Simulation summary

Within GGA-PBEsol, the band of the O-H stretch of weakly hydrogen-bonded OH bonded to Si (one mode per cell) at the reacting site before the step O-Hf(C5H5)(NMe2)(OH)* + H2O → O-Hf(C5H5)(OH)2* + HNMe2 (earlier: HfCp(NMe2)3 binds at O-H and loses NMe2 as HNMe2, then H2O replaces the grafted group's NMe2 with OH, releasing HNMe2) on α-cristobalite SiO2(101) with 4.9 single silanols per nm² (1.6 nm² cell) is found to have an average length of the stretching bonds of 0.982 Å. Interstitial copper paired with a barium atom occupying a hafnium lattice site in monoclinic hafnium dioxide (charge 0, spin 1/2, about C1 symmetry, nucleus: Hf with 7 O at 2.06 to 2.22 Å and 1 Cu at 2.55 Å, 2.55 Å from the atom with the most spin) was studied in HSE06 (remark: hardly checked against measurements for such a metal; the isotropic part lacks core polarization), where its ¹⁷⁷Hf isotropic hyperfine parameter a_iso equals -5.58 MHz and its dipolar ¹⁷⁷Hf hyperfine coupling constant T (A∥ = a_iso + 2T) equals -0.30 MHz.